Calculated properties

At the RPBE level, diffusion of Pd along the fcc Cu Σ5 (310)[001] symmetric tilt GB (remark: the same calculation in r2SCAN missed its lab check) shows an E_seg relative to the most stable bulk Cu site (negative = bound) of -0.34 eV.